Formula & Space group & System & Method & Result \\
\hline
AgLi$_{2}$NaI$_{4}$ & I$\bar{4}$2m & -3% uniaxial strain along [110] & r2SCAN+D4 & energy relative to the unstrained cell 1.098 meV/atom; uniaxial stress, positive in tension -0.340 GPa \\
Al$_{2}$Ga$_{5}$P$_{3}$Sb$_{4}$ & R3m & -3% biaxial strain in the (0001) plane & HSE12s+SOC & energy relative to the unstrained cell 22.33 meV/atom; mean in-plane stress, positive in tension -4.971 GPa \\
SrLi2SiTe4 & I-42m, no. 121 & +2.4% equibiaxial strain in (001) & GGA-PBEsol & energy relative to the unstrained cell 5.328 meV/atom; mean in-plane stress, positive in tension 1.194 GPa \\
Ga$_{2}$NP & R3m & -1.5% biaxial strain in the (0001) plane & GGA-PBEsol & energy relative to the unstrained cell 5.257 meV/atom; mean in-plane stress, positive in tension -3.710 GPa \\
MoV$_{2}$O$_{8}$ & Cmm2 & -1.5% uniaxial strain along [010] & r²SCAN & energy relative to the unstrained cell 2.021 meV/atom; uniaxial stress, positive in tension -3.177 GPa \\
Mg3ZnO4 & Cmmm & +3.6% biaxial strain in the (001) plane & MS1 & energy relative to the unstrained cell 26.76 meV/atom; mean in-plane stress, positive in tension 11.88 GPa \\
Zn$_{2}$CdBe$_{2}$S$_{5}$ & R3m & +3% biaxial strain in the (11-20) plane, other dimensions held & r2SCAN+D4 & energy relative to the unstrained cell 19.14 meV/atom; mean in-plane stress, positive in tension 5.218 GPa \\
ZnMg$_{5}$Te$_{6}$ & P$\bar{3}$1m & -1% uniaxial strain along [0001] & r2SCAN+rVV10 & energy relative to the unstrained cell 0.726 meV/atom; uniaxial stress, positive in tension -0.905 GPa \\
LiO & P$\bar{6}$2m & +3% uniaxial strain along [1-100], other dimensions held & PET-OMAD-S (machine-learned potential) & energy relative to the unstrained cell 3.422 meV/atom; uniaxial stress, positive in tension 4.411 GPa \\
Lu$_{2}$SrS$_{2}$H$_{4}$ & I4/mmm & -0.5% uniaxial strain along [100] & AM05 & energy relative to the unstrained cell 0.163 meV/atom; uniaxial stress, positive in tension -0.734 GPa \\
InS & Pnnm & -0.5% biaxial strain in the (001) plane & GGA-PBEsol & energy relative to the unstrained cell 0.345 meV/atom; mean in-plane stress, positive in tension -0.484 GPa \\
3R-WS2 & R3m & +4.5% shear strain between [11-20] and [0001] & r2SCAN+D3(BJ)+SOC & energy relative to the unstrained cell 1.837 meV/atom; shear stress 0.720 GPa \\
Pd$_{5}$Rh & P4/mmm & -2% biaxial strain in the (100) plane & PET-OMat-S (machine-learned potential) & energy relative to the unstrained cell 9.142 meV/atom; mean in-plane stress, positive in tension -4.875 GPa \\
ScAg$_{2}$NaCl$_{6}$ & R$\bar{3}$ & +2% uniaxial strain along [1-100] & r²SCAN & energy relative to the unstrained cell 0.813 meV/atom; uniaxial stress, positive in tension 0.553 GPa \\
Mg$_{2}$SrP$_{2}$ & P$\bar{3}$m1 & +1.6% uniaxial strain along [0001] & r²SCAN & energy relative to the unstrained cell 1.773 meV/atom; uniaxial stress, positive in tension 1.576 GPa \\
ZrHfO$_{4}$ & Pmn2$_{1}$ & +3% uniaxial strain along [100] & PET-OMAD-S (machine-learned potential) & energy relative to the unstrained cell 6.625 meV/atom; uniaxial stress, positive in tension 7.091 GPa \\